Compound, Symmetry, System, Functional, Remark, Result
wurtzite aluminium nitride, P63mc, "iron replacing aluminum, charge -1, spin 2, about Cs symmetry, nucleus: Al with 4 N at 1.86 to 1.90 Å, 3.05 Å from the atom with the most spin", HSE06, -, quadrupole coupling eQVzz/h of ²⁷Al -2.29 MHz; field-gradient asymmetry η 0.28; net spin on the atom (in its Voronoi cell) 0.006 electrons; net s spin on the atom (in its PAW sphere) 0.001 electrons; net p spin on the atom (in its PAW sphere) 0.002 electrons; net d spin on the atom (in its PAW sphere) 0.002 electrons
α-aluminium oxide, -, "complex of silicon replacing aluminum and zinc replacing aluminum, charge -1, spin 1/2, about C1 symmetry, nucleus: Al with 6 O at 1.84 to 1.97 Å, 3.37 Å from the atom with the most spin", r2SCAN on HSE06 geometries, this charge is never the stable one, quadrupole coupling eQVzz/h of ²⁷Al 2.50 MHz; net spin on the atom (in its Voronoi cell) 0.005 electrons
bixbyite yttrium(III) oxide, -, "complex of aluminum replacing yttrium and aluminum replacing yttrium, charge -1, spin 1/2, on the Y site with 6 O at a mean 2.28 Å and the Y site with 6 O at a mean 2.28 Å, about C1 symmetry, nucleus: Al with 4 O at 1.82 to 1.86 Å, part of the defect, 3.26 Å from the atom with the most spin", PBEsol on HSE06 geometries, -, quadrupole coupling eQVzz/h of ²⁷Al 13.6 MHz; net spin on the atom (in its Voronoi cell) 0.009 electrons
low quartz (silicon dioxide), -, "complex of aluminum replacing silicon and sulfur replacing oxygen, charge +2, spin 1/2, about C1 symmetry, nucleus: Al with 4 O at 1.66 to 1.92 Å and 1 Si at 2.62 Å, part of the defect, 3.57 Å from the atom with the most spin", r2SCAN on HSE06 geometries, "the sign means little, as η is near 1", quadrupole coupling eQVzz/h of ²⁷Al 18.1 MHz